crystal  space group  system  theory  remark  result
MnHgS2  P3m1  on the lattice of CdHgS2  DFT-PBEsol  -  net magnetic moment 1.25 μB per atom
CdZn3O4  Cm  +3.6% biaxial strain in the (001) plane, other dimensions held  DFT-PBEsol  -  mean in-plane stress, positive in tension 8.794 GPa
Cd₃CuO₄  C2/m, monoclinic  -  DFT-r2SCAN  -  density of states within about 0.2 eV of the Fermi level 0.075 states/eV per atom; spin polarisation near the Fermi level -92.80 %; largest spin moment on one atom 0.649 μB
GaN  -  sheet  PBE0@PBE  -  ionization potential 6.59 eV
Ge₂O₁₀Si₃  C2, monoclinic  -  HSE06@PBE  -  calculated smallest direct gap 6.325 eV
HgNSe₃  C2/m, monoclinic  -  vdW-DF-cx  -  volume 21.9 Å³ per atom
Cd₃F₈Sr  Pm3̄m, cubic  at p = 6 GPa  DFT-PBEsol  -  volume 13.1 Å³ per atom
CaMnPb  P4/nmm, tetragonal  -  DFT (LDA)  not the ground state  lowest optical phonon at the zone centre (negative if imaginary) 53.75 cm⁻¹
AsTa  I4₁md, tetragonal  -  SCAN  -  formation energy -0.58 eV per atom
GeSb₄SnTe₈  Cm, monoclinic  (100) biaxial strain, ε = -0.5%  PBE+D3(BJ)  -  lattice constant a 27.56 Å; lattice constant b 4.263 Å; lattice constant c 7.390 Å; density 6.527 g/cm³; mean distance to the nearest neighbour 2.978 Å; shortest distance from Sn to its first shell of neighbours 2.972 Å
CdCrTe₂  R3m, rhombohedral  -  DFT-PBEsol  -  net magnetic moment 1.00 μB per atom
YB2  P6/mmm  on the lattice of ScB2  rev-vdW-DF2  -  density of states within about 0.2 eV of the Fermi level 0.401 states/eV per atom; mean Fermi velocity 5.376 10⁵ m/s
CoFe₃NiPd  Amm2, orthorhombic  -  MACE-MPA-0 (machine-learned potential)  -  volume 12.3 Å³ per atom
AlO₃Y  R3̄c, rhombohedral  -3.6% strain along the [0001] axis, no transverse cell relaxation  DFT-PBEsol  without LO-TO splitting  highest zone-center phonon frequency 802 cm⁻¹
CsBa2PI2  P-6m2  -  MACE-MPA-0 (machine-learned potential)  -  lowest optical phonon at the zone centre (negative if imaginary) 19.05 cm⁻¹
MnO  R-3m  -3% biaxial strain in the (0001) plane  PET-OMat-S (machine-learned potential)  doubtful  energy relative to the unstrained cell 17.58 meV/atom; mean in-plane stress, positive in tension -8.655 GPa